{"formula": "Cu2BeBrCl3", "sg": "Cm", "case": "-0.8% biaxial strain in the (010) plane", "xc": "hybrid DFT (HSE06)", "average volume per atom [Å^3/atom]": 22}
{"formula": "BaSr3AsGe3", "sg": "Pmm2", "xc": "DFT (r2SCAN)", "remark": "doubtful: the k-mesh, or the interpolation on it, may be too coarse", "average volume per atom [Å^3/atom]": 30}
{"formula": "Au2Pd3Zr", "sg": "Cmmm", "case": "+1% biaxial strain in the (001) plane", "xc": "OFR2", "average volume per atom [Å^3/atom]": 16}
{"formula": "Ru3NbSi4", "sg": "R3", "xc": "r²SCAN+SOC", "average volume per atom [Å^3/atom]": 14}
{"formula": "MoWZr2", "sg": "P4mm", "xc": "PET-OMat-S (machine-learned potential)", "average volume per atom [Å^3/atom]": 19}
{"formula": "Mg4STe2Se", "sg": "Pm", "xc": "HISS", "average volume per atom [Å^3/atom]": 29}
{"formula": "AgPdRhTa", "sg": "Pmmm", "xc": "hybrid DFT (HSE06)", "average volume per atom [Å^3/atom]": 16}
{"formula": "ZrTi2NbGe2", "sg": "P4mm", "xc": "PET-OMat-S (machine-learned potential)", "average volume per atom [Å^3/atom]": 17}
{"formula": "GaInS2", "sg": "P2_1/m", "xc": "WC", "average volume per atom [Å^3/atom]": 27}
{"formula": "Ga7Zr", "sg": "Fm-3m", "xc": "PET-MAD-S 1.6 (machine-learned potential)", "average volume per atom [Å^3/atom]": 17}
{"formula": "SrCaZn4Bi4", "sg": "C2/m", "xc": "HSE12s", "average volume per atom [Å^3/atom]": 29}
{"formula": "In4P2BiSb", "sg": "P-4m2", "xc": "HISS", "average volume per atom [Å^3/atom]": 30}
{"formula": "TiAlC", "sg": "P4/nmm", "xc": "DFT (r2SCAN)", "average volume per atom [Å^3/atom]": 12}
{"formula": "Hf2ZrTiO8", "sg": "Cmm2", "case": "+2.4% biaxial strain in the (001) plane", "xc": "DFT (PBEsol)", "average volume per atom [Å^3/atom]": 12}
{"formula": "Au3Li2NaC6", "sg": "R32", "xc": "DFT-LDA", "average volume per atom [Å^3/atom]": 16}
{"formula": "HfCd2O4", "sg": "C2/m", "xc": "DFT-LDA", "average volume per atom [Å^3/atom]": 13}
{"formula": "SnInCu2Pd2", "sg": "I4mm", "case": "-0.8% biaxial strain in the (110) plane", "xc": "r²SCAN+rVV10", "average volume per atom [Å^3/atom]": 16}
{"formula": "ScMoN3", "sg": "Pmc21", "xc": "r²SCANh", "average volume per atom [Å^3/atom]": 12}
{"formula": "Cd3MnSe4", "sg": "P-42m", "xc": "DFT (PBEsol)", "average volume per atom [Å^3/atom]": 27}
{"formula": "MgCdPb2Sb4", "sg": "I-4", "xc": "hybrid DFT (HSE06)", "average volume per atom [Å^3/atom]": 36}
{"formula": "In2Al2PAs3", "sg": "C2/m", "xc": "DFT (PBEsol)", "average volume per atom [Å^3/atom]": 20}
{"formula": "Cd3CaO4", "sg": "Cmmm", "xc": "DFT (PBEsol)", "average volume per atom [Å^3/atom]": 13}
{"formula": "PtZnAgSb", "sg": "F-43m", "xc": "HISS+SOC", "average volume per atom [Å^3/atom]": 18}
{"formula": "SnInAg4", "sg": "Amm2", "xc": "BEEF-vdW", "average volume per atom [Å^3/atom]": 21}
{"formula": "Sn4Cu2In", "sg": "R-3m", "case": "-2% biaxial strain in the (11-20) plane", "xc": "PET-OMAD-S (machine-learned potential)", "average volume per atom [Å^3/atom]": 22}
{"formula": "AlPt2", "sg": "Cmc2_1", "xc": "DFT (PBEsol)", "average volume per atom [Å^3/atom]": 15}
{"formula": "Nb2SiC", "sg": "P6_3/mmc", "xc": "DFT (PBEsol)", "average volume per atom [Å^3/atom]": 14}
{"formula": "CuHfSi2", "sg": "P4/nmm", "xc": "DFT (r2SCAN)", "average volume per atom [Å^3/atom]": 15}
{"formula": "Cd2Hg3Te5", "sg": "R3m", "xc": "MACE-MPA-0 (machine-learned potential)", "average volume per atom [Å^3/atom]": 37}
{"formula": "Nb2MoTaTi2C6", "sg": "C2", "xc": "DFT (PBEsol)", "average volume per atom [Å^3/atom]": 10}
{"formula": "Ta3ZrSi2", "sg": "Fmm2", "xc": "hybrid DFT (HSE06)", "average volume per atom [Å^3/atom]": 17}
{"formula": "InB3P2As2", "sg": "Cm", "xc": "hybrid DFT (HSE06)", "average volume per atom [Å^3/atom]": 16}